Simulation summary

Within LAK on r2SCAN geometries, an O atom (bonded to 2 In and 1 Zn; 3.61 Å from the defect) at an O vacancy with one H 2.8 Å away (charge -1; as H on metal; the missing O was bonded to 2 Ga and 2 Zn; the metals nearest to the vacant site are Ga at 1.5 Å, Ga at 1.6 Å, Zn at 2.5 Å, Zn at 2.8 Å and Ga at 3.6 Å) in amorphous InGaZnO4 of low density (5.24 g/cm³) (remark: such values missed their lab check; a learned potential made the glass; metals trap two of the electrons, and in HSE06 such forms are almost never as stable as charge +1) is found to have a quadrupole coupling C_Q of ¹⁷O of 2.78 MHz.

Mo(CH2CHCHCH2)3 adsorbed on CO-precovered Mo(110) with 9.1 CO per nm² (1.75 nm² of surface per periodic cell) was studied in optB88-vdW//rev-vdW-DF2 (remark: the same calculation in rev-vdW-DF2 missed its lab check on clean surfaces; the program warned about an electronic state; includes a transfer of charge that depends on the cell, and is probably overstated; an adsorbed state may be short-lived; it binds differently on the clean surface), where its change in adsorption energy from the clean surface (positive if weaker) equals 4.75 eV.

Within DFT (r2SCAN), an In atom (bonded to 6 O; 3.30 Å from the defect) at an O vacancy (charge +2; the missing O was bonded to 3 In and 1 Ga; nearest metals In at 1.9 Å, In at 2.2 Å, Ga at 2.4 Å, In at 2.6 Å and In at 3.3 Å) in amorphous In-Ga mixed oxide with a molar In-to-Ga ratio of 3:1 (remark: not checked against measurements; a learned potential made the glass; without the cell's charged background, about 0.2 eV higher per unit of positive charge; with the core hole its sign may differ) is found to have an initial-state In 1s binding-energy shift (relative to its element's mean in the defect-free film) of 0.31 eV and an initial-state In 1s binding-energy shift (relative to the same atom without the defect) of 0.35 eV.

An O atom (bonded to 2 In and 2 Zn; 2.84 Å from the defect) at an O vacancy with one H 2.5 Å away (charge -1; as H on metal; the missing O was bonded to 3 In and 1 Zn; the metals nearest to the vacant site are In at 1.6 Å, In at 1.8 Å, Zn at 2.7 Å, In at 2.7 Å and In at 3.3 Å) in amorphous mixed oxide of indium, gallium and zinc in the atomic proportions 5:1:3 was studied in DFT (r2SCAN) (remark: not checked against measurements; a learned potential made the glass; metals trap two of the electrons, and in HSE06 such forms are almost never as stable as charge +1; without the cell's charged background, about 0.2 eV higher per unit of positive charge; with the core hole its sign may differ), where its initial-state O 1s binding-energy shift (relative to its element's mean in the defect-free film) equals -0.17 eV and its initial-state O 1s binding-energy shift (relative to the same atom without the defect) equals -0.03 eV.

Within HISS, V_O with added N near the a-Al2O3/a-InGaZnO4 interface (a-Al2O3 side of interface 1, d = 2.0 Å) (remark: one site in one model; shallow levels aren't counted; the defect moves or rebonds away from this site; includes a wider rearrangement of the stack; a more oxidized form may be more stable) is found to have a stable charge with the Fermi level at the VBM of amorphous InGaZnO4 of 5 e.

A Zn atom (bonded to 5 O; 2.44 Å from the defect) at interstitial H (charge -1; as a hydroxyl; nearest metals Zn at 2.4 Å, Ga at 2.4 Å, Zn at 2.4 Å, Zn at 2.7 Å and Ga at 3.1 Å) in amorphous mixed oxide of indium, gallium and zinc in the atomic proportions 2:1:3 was studied in HSE06 on r2SCAN geometries (remark: such values missed their lab check; a learned potential made the glass; it may ionize in a larger cell; metals trap two of the electrons, and in HSE06 such forms are almost never as stable as charge +1), where its quadrupole coupling C_Q of ⁶⁷Zn equals -10.0 MHz.

A Ga atom (with a share of the trapped electrons; neighbours O at 1.92, 1.96 and 1.98 Å; nearest metal In at 2.78 Å; 1.61 Å from the defect) at an O vacancy (charge 0; the missing O was bonded to 3 In and 1 Ga; nearest metals Ga at 1.6 Å, In at 1.8 Å, In at 2.6 Å, In at 2.7 Å and Ga at 3.2 Å) in amorphous mixed oxide of indium, gallium and zinc in the atomic proportions 1:4:1 was studied in DFT (r2SCAN) (remark: a learned potential made the glass), where its gain of s electrons in the atom's sphere (relative to the same atom without the defect) equals 0.10.

adsorbed TaCl5 on rutile TiO2(110) after fluorination to 5.2 terminal plus 5.2 bridging F per nm² (associative (non-dissociative) adsorption at 0.87 nm⁻²) was studied in rev-vdW-DF2//r2SCAN+rVV10 (remark: not checked against measurements; depends on the slab's thickness; the surface is metastable, as it has a lower form), where its adsorption energy (negative if bound) equals -0.48 eV.

The boron-silicon pair (BC–SiC) in 4H-SiC (4H polytype, charge -1, on the C site with 4 Si at 1.89 Å, atom: C with 4 Si at 1.85 to 1.89 Å, 3.1 Å from the defect) was studied in r2SCAN ΔSCF (remark: such values missed their lab check), where its core-level C 1s binding-energy shift (relative to the same site in the perfect crystal) equals -0.56 eV, its core-level C 1s binding-energy shift (relative to the mean over C's sites in the perfect crystal) equals -0.53 eV, its initial-state part of the C 1s shift (relative to the same site in the perfect crystal) equals -0.55 eV and its final-state (screening) part of the C 1s shift (relative to the same site in the perfect crystal) equals -0.01 eV.

Within harmonic transition-state theory on optB88-vdW//rev-vdW-DF2, the reaction Si2H6* → 2 SiH3* on Si-terminated tetragonal MoSi2(112) precovered with 1.8 C6H6 per nm² (1.65 nm² of surface per periodic cell) (remark: the same calculation in rev-vdW-DF2 missed its lab check on clean surfaces' barriers) is found to have a log10 of the forward rate constant in s⁻¹ (200 °C) of 0.5, a log10 of the forward rate constant in s⁻¹ (300 °C) of 2.4, a log10 of the forward rate constant in s⁻¹ (400 °C) of 3.8 and a log10 of the reaction probability per collision from the gas (300 °C, if the layer doesn't block it) of -7.5.

gaseous Ru(EtCp)(dmpd) (name: (2,4-dimethylpentadienyl)(ethylcyclopentadienyl)ruthenium (DER)) was studied in binary-encounter-Bethe (BEB) theory on G0W0 levels//ωB97X-D3(BJ) (remark: not checked against measurements), where its total electron-impact ionization cross section at 8 eV equals 0.315 Å², its total electron-impact ionization cross section at 10 eV equals 2.15 Å², its total electron-impact ionization cross section at 12 eV equals 4.49 Å², its total electron-impact ionization cross section at 15 eV equals 9.61 Å², its total electron-impact ionization cross section at 20 eV equals 19.4 Å² and its total electron-impact ionization cross section at 30 eV equals 33.1 Å².

inward diffusion of C at the Al-terminated Al3Ta(110) surface (1.4 C atoms/nm², from its most stable site on the surface to that up to 2.15 Å deep) was studied in rev-vdW-DF2 (remark: not checked against measurements), where its overall barrier (without zero-point energy) equals 1.04 eV and its zero-point correction to the barrier equals -0.03 eV.

An ordered monolayer of the thiol C10H5F17S (R-SH → RS* + H*, R = 1H,1H,2H,2H-perfluorodecyl, H* on a surface anion) on clean β-Ga2O3(010) (2.91 molecules/nm², 2 per cell) was studied in BEEF-vdW on rev-vdW-DF2 geometries (remark: this kind of calculation missed its lab check; such changes were mostly too negative), where its change in work function on coating (the step in the vacuum level, with no band bending) equals 0.04 eV.

aqueous [Zn(C2H4NO2)3]⁻ (distorted octahedral, singlet, ligand bound by 3 amine N and 3 carboxyl O; ligand, in any protonation state: glycinate) was studied in ωB97M-V/SMD//B3LYP-D4 with no outer waters, where its lowest Wiberg bond order from Zn to the ligand's amine N equals 0.12, its highest Wiberg bond order from Zn to the ligand's amine N equals 0.14 and its Wiberg bond order from Zn to the ligand's carboxyl O equals 0.10.

Within hybrid DFT (HSE06), the aluminum-fluorine pair (AlZr–FO) in ordered Hf0.5Zr0.5O2 (Pc) (polar orthorhombic phase, Hf and Zr in alternate (001) planes, charge -1, spin 1/2, on the O site with 1 Hf and 2 Zr at a mean 2.11 Å, about C1 symmetry, nucleus: Hf with 7 O at 2.05 to 2.25 Å, 3.44 Å from the atom with the most spin) is found to have a net spin on the atom (in its Voronoi cell) of 0.016 electrons, a net s spin on the atom (in its PAW sphere) of 0.001 electrons and a net d spin on the atom (in its PAW sphere) of 0.014 electrons.

The reaction Zr(OiPr)3* + F* + iPrOH(g) → Zr(OiPr)4* + HF(g) at the added Zr atom (originally bonded to 6 F) on β-ZrF4(100) with one added ZrF4 unit (1.54 nm² cell) was studied in HSE06-D3(BJ)//r2SCAN+rVV10 (remark: not checked against measurements; a state may be metastable), where its reaction energy of the ligand's uptake equals -0.09 eV.

Ag migration by the interstitial mechanism in zinc-blende GaAs (F-43m) (path: the lowest for long-range travel, charge +1) was studied in DFT (PBEsol), where its migration barrier equals 0.28 eV.

Within r2SCAN+rVV10, a surface Ta atom (bonded to 10 Ta, and to C and O of the adsorbate; 0.1 Å above the adsorbate-free surface's top heavy atom) beside intact adsorbed acetic acid on uncovered (110) face of tantalum (adsorbed at a surface density of 0.81 × 10¹⁴ per cm²) (remark: at best metastable, as a reacted form is lower) is found to have a shortest bond length Ta-Ta of 2.83 Å, a longest bond length Ta-Ta of 3.39 Å, a bond length Ta-C (to the adsorbate) of 2.24 Å and a bond length Ta-O (to the adsorbate) of 2.39 Å.

Within r2SCAN+rVV10 on rescaled PBEsol geometries, the [11-2]-oriented open step edge on the (111) face of cubic Pt (Fm-3m) (non-reconstructed (132) vicinal slab, 1 ML step height, 5.5 Å terrace width) (remark: this method missed its lab check) is found to have a step formation energy per period of 869 meV and a step formation energy per length of 180.3 meV/Å.

gaseous Sc(NMe2)2(OH) (name: bis(dimethylamido)(hydroxo)scandium) was studied in B2GP-PLYP-D3(BJ)//ωB97X-D3(BJ) (remark: not checked against measurements), where its vertical ionization energy equals 7.73 eV, its adiabatic ionization energy equals 7.17 eV, its adiabatic electron affinity equals 0.20 eV and its anion vertical detachment energy equals 0.50 eV.

Within HSE06 ΔSCF on r2SCAN geometries, the yttrium-hydrogen pair (Y_{Al}–H_{i}) in wurtzite AlN (P63mc) (charge -1, atom: N with 3 Al at 1.82 to 1.88 Å and 1 Y at 2.18 Å, 2.2 Å from the defect) (remark: such values missed their lab check) is found to have a core-level N 1s binding-energy shift (relative to the perfect crystal) of -1.35 eV.

F on O's site next to N on O's site in rhombohedral LaAlO3 (R-3c) (in its lowest form at each charge) was studied in hybrid DFT (HSE06) (remark: its two charges lie on unlike sites or axes; not checked against measurements), where its transition level above valence band (+1/0) equals 1.88 eV.

Within DFT (r2SCAN), hexagonal Ti2AlC (P63/mmc) (MAX phase, (0001)[1-100] shear, other stresses relaxed) is found to have a stiffness of the softest long-wavelength acoustic wave (at 10.5% shear strain) of 29.5 GPa.

Within DFT (r2SCAN), polar orthorhombic (Pca21) HfO2 with Sr on 6.25% of the cation sites and Ta on 12.5% of the cation sites (stress-free, one quasi-random Hf26Ta4Sr2O64 cell, single domain, axis 1 the long one and 3 along the polarization as counted from fluorite) (remark: not checked against measurements) is found to have a piezoelectric constant d33 of -0.6 pm/V, a piezoelectric constant d31 of -7.5 pm/V, a piezoelectric constant d32 of -2.0 pm/V, a piezoelectric constant d15 of -4.1 pm/V, a piezoelectric constant d24 of 9.1 pm/V and a piezoelectric constant d33,f of a clamped film (along c) of -3.08 pm/V.

Within r2SCAN+rVV10, a Cl atom (bonded to Si, and to Si of the surface) of intact adsorbed SiCl4 on bare β-Si3N4(10-10) (coverage 0.76 per nm²) (remark: at best metastable, as a reacted form is lower) is found to have a bond length Cl-Si of 2.14 Å, a bond length Cl-Si (to the surface) of 2.39 Å and a height above the adsorbate-free surface's top heavy atom of 2.5 Å.

the Si-terminated IrSi(011) slab with H substituted at one Si site 2.7 Å below the surface (shortest axis b, longest axis c) was studied in rev-vdW-DF2, where its height of H above the clean surface's top atoms equals -2.47 Å, its displacement of H from the lattice site equals 0.53 Å, its distance from H to the nearest Ir equals 1.77 Å, its Bader charge of H equals -0.03 e and its largest displacement of a host atom equals 0.92 Å.

the S_O defect near the amorphous HfO2/1L MoS2 interface (a-HfO2 side, 1.2 Å from interface 1, site with 3 Hf nearest neighbors) was studied in HSE06+D3(BJ) (remark: one site in one model), where its net spin moment (charge state +3) equals 1 μB, its length of the S atom's shortest bond, to O (charge state +3) equals 1.607 Å, its intrinsic atomic orbital (IAO) charge of the S atom (charge state +3) equals 0.42 e and its largest Hirshfeld spin of one atom, on S (charge state +3) equals 0.58 μB.

A Zn atom (bonded to 5 O; 2.42 Å from the defect) at interstitial H (charge -1; as a hydroxyl; nearest metals Zn at 2.4 Å, Zn at 2.4 Å, Zn at 2.4 Å, Zn at 2.4 Å and In at 2.5 Å) in amorphous In-Zn mixed oxide with a molar In-to-Zn ratio of 1:2 was studied in HSE06 on r2SCAN geometries (remark: such values missed their lab check; a learned potential made the glass; it may ionize in a larger cell; metals trap two of the electrons, and in HSE06 such forms are almost never as stable as charge +1), where its quadrupole coupling C_Q of ⁶⁷Zn equals -11.3 MHz.

W at the coincidence interface of Cu(111) with N-terminated TiN(111) (most stable site, one solute atom per 0.66 nm², matched at 4:3 surface cells, rotated by 30°, TiN strained by -2.4% and -2.4%) was studied in DFT (r2SCAN) (remark: an idealized interface, with no sites tried inside the TiN; the two sides sheared, so it depends on the coverage), where its shortest W-N distance from the solute equals 1.97 Å, its shortest W-Cu distance from the solute equals 2.57 Å, its Bader charge of the W solute equals 1.50 e, its Hirshfeld magnetic moment of the W solute equals 0.00 μB and its Voronoi volume of the W solute equals 10.9 Å³.

the aqueous oxidation of the Si-Si bond of SiH(OSiH3)2-SiH3 (a cluster model of silicon's native oxide) by H2O2 with HCl (3 further explicit waters, etchant at 1 mol/L, its parts already together, one-step oxidation) was studied in ωB97M-V/C-PCM//B3LYP-D4 (remark: this method missed its lab check), where its Gibbs energy of the reactant complex relative to the separated reactants (25 °C) equals 43.6 kJ/mol, its Gibbs energy of the transition state relative to the separated reactants (2 Si-O bonds form, Si-Si breaks, O-O breaks and 3 H transfers, 25 °C) equals 121.4 kJ/mol and its Gibbs energy of the product complex relative to the separated reactants (25 °C) equals -526.8 kJ/mol.

Within rev-vdW-DF2, the Cl adatom on Nb-precovered, Si-terminated NbSi2(10-12) (16.9 Nb/nm²) (1.53 nm² of surface per periodic cell) (remark: the surface itself rearranges; the layer rearranges into a lower form than its reference; an adsorbed state may be short-lived; the layer is metastable) is found to have a net Bader charge on the adsorbate of -0.69 e, a work function change on adsorption of 0.16 eV and a highest harmonic wavenumber of the adsorbate of 243 cm-1.

The band of the O-C stretch of CH3 bonded to O (one mode per cell) at the reacting site after the step MeOH → OMe* + H* (MeOH dissociates at a bond to H) on O/Ru(0001) at θ = 1/4 ML, hcp hollow sites, (2×2) (cell covering 1.0 square nanometres) was studied in DFT (PBEsol) (remark: not checked against measurements; the product may have lower forms), where its infrared intensity (per cell, field normal to the surface) equals 47 km/mol.